A sheet of GeSc2Se2Te2 was studied in LDA, where its mean density of states in a window of roughly ±0.2 eV centred on EF equals 0.292 states/eV per atom. L1₁-ordered CuPt was studied in LDA (remark: doubtful), where its mean density of states in a window of roughly ±0.2 eV centred on EF equals 0.418 states/eV per atom. NbMn2Al (Fm-3m, No. 225) (lattice fixed to that of NbRu2Al) was studied in AM05, where its mean density of states in a window of roughly ±0.2 eV centred on EF equals 0.865 states/eV per atom, its average Fermi velocity equals 2.056 10⁵ m/s, its spin polarization near EF equals -93.19 % and its highest spin magnetic moment among all atomic sites equals 1.221 Bohr magnetons. NiPtAsI (P3m1, No. 156) (lattice fixed to that of PdPtAsI) was studied in PBE, where its mean density of states in a window of roughly ±0.2 eV centred on EF equals 0.733 states/eV per atom and its average Fermi velocity equals 2.799 10⁵ m/s. TaWS2Se2 (P3m1, No. 156) was studied in PBE, where its mean density of states in a window of roughly ±0.2 eV centred on EF equals 0.428 states/eV per atom. MoFeAl6 (C2/m) was studied in r2SCAN, where its mean density of states in a window of roughly ±0.2 eV centred on EF equals 0.380 states/eV per atom. When unstrained TiN (NaCl type, Fm-3m) is measured, the Young's modulus is 390 GPa. When unstrained TiN (cubic, Fm-3m) is measured, the shear modulus is 192 GPa. TiN (Fm-3m, No. 225) (lattice fixed to that of HfN) was studied in PBE, where its mean density of states in a window of roughly ±0.2 eV centred on EF equals 0.574 states/eV per atom, its average Fermi velocity equals 5.562 10⁵ m/s, its Hill shear modulus equals 91.93 GPa, its VRH Young's modulus equals 212.6 GPa, its C11 equals 178.4 GPa and its C12 equals 65.30 GPa. Li2FeCoP2 (P-4m2, No. 115) (-1% (001) biaxial strain) was studied in PBE (remark: doubtful: the average over energy may be far from the value at the Fermi level itself, and can even change the other way), where its mean density of states in a window of roughly ±0.2 eV centred on EF equals 0.236 states/eV per atom. Within PBE, CdMn3Te4 (P-3m1) (+1% uniaxial strain along [11-20]) (remark: not the ground state) is found to have a mean density of states in a window of roughly ±0.2 eV centred on EF of 0.568 states/eV per atom, a spin polarization near EF of 17.95 %, a highest spin magnetic moment among all atomic sites of 3.988 Bohr magnetons, a strain energy per atom of 0.271 meV atom⁻¹ and a uniaxial stress (tension positive) of 0.416 GPa. Within PBE, Mo2Cr2CN3 (P3m1, No. 156) (+1.5% (10-10) biaxial strain) (remark: doubtful) is found to have a mean density of states in a window of roughly ±0.2 eV centred on EF of 0.513 states/eV per atom, a strain energy per atom of 9.630 meV atom⁻¹ and a mean biaxial stress (tension positive) of 10.95 GPa. NaGaSe2 (P-6m2) was studied in LAK, where its mean density of states in a window of roughly ±0.2 eV centred on EF equals 0.533 states/eV per atom. D019 Zr3Al was studied in LDA, where its mean density of states in a window of roughly ±0.2 eV centred on EF equals 0.874 states/eV per atom.